Calculated properties

According to ωB97M-V//ωB97X-D3(BJ), gaseous TeMe(NCO) (name: (isocyanato)(methyl)tellurium) has a Te(5p) character of the attached electron's orbital at the anion's equilibrium geometry of 72 %, a N(2p) character of the attached electron's orbital at the anion's equilibrium geometry of 12 %, an O(2p) character of the attached electron's orbital at the anion's equilibrium geometry of 5 % and an rms radius of the anion orbital holding the extra electron after geometry relaxation of 2.1 Å.
According to ωB97M-V//ωB97X-D3(BJ), gaseous TeMe(SH) (name: methyl(sulfanyl)tellurium) has a Te(5p) character of the attached electron's orbital at the anion's equilibrium geometry of 58 %, a S(3p) character of the attached electron's orbital at the anion's equilibrium geometry of 36 % and an rms radius of the anion orbital holding the extra electron after geometry relaxation of 2.4 Å.
At the ωB97M-V//ωB97X-D3(BJ) level, gaseous TeCl(NEtMe) (name: chloro(ethylmethylamido)tellurium) shows a Te(5p) character of the attached electron's orbital at the anion's equilibrium geometry of 68 %, a N(2p) character of the attached electron's orbital at the anion's equilibrium geometry of 18 %, a Cl(3p) character of the attached electron's orbital at the anion's equilibrium geometry of 9 % and an rms radius of the anion orbital holding the extra electron after geometry relaxation of 2.0 Å.
According to ωB97M-V//ωB97X-D3(BJ), gaseous TeCl(SH) (name: chloro(sulfanyl)tellurium) has a Te(5p) character of the attached electron's orbital at the anion's equilibrium geometry of 87 %, a Cl(3p) character of the attached electron's orbital at the anion's equilibrium geometry of 10 % and an rms radius of the anion orbital holding the extra electron after geometry relaxation of 1.8 Å.
At the ωB97M-V//ωB97X-D3(BJ) level, gaseous Te(NMe2)(OH) (name: (dimethylamido)(hydroxo)tellurium) shows a Te(5p) character of the attached electron's orbital at the anion's equilibrium geometry of 61 %, a N(2p) character of the attached electron's orbital at the anion's equilibrium geometry of 18 %, an O(2p) character of the attached electron's orbital at the anion's equilibrium geometry of 12 % and an rms radius of the anion orbital holding the extra electron after geometry relaxation of 2.0 Å.
At the ωB97M-V//ωB97X-D3(BJ) level, gaseous TeOBr2 (name: dibromooxotellurium) shows a Te(5p) character of the attached electron's orbital at the anion's equilibrium geometry of 57 %, an O(2p) character of the attached electron's orbital at the anion's equilibrium geometry of 26 %, a Br(4p) character of the attached electron's orbital at the anion's equilibrium geometry of 15 % and an rms radius of the anion orbital holding the extra electron after geometry relaxation of 1.9 Å.
According to ωB97M-V//ωB97X-D3(BJ), gaseous TeCl(OMe) (name: chloro(methoxo)tellurium) has a Te(5p) character of the attached electron's orbital at the anion's equilibrium geometry of 86 %, a Cl(3p) character of the attached electron's orbital at the anion's equilibrium geometry of 10 % and an rms radius of the anion orbital holding the extra electron after geometry relaxation of 1.8 Å.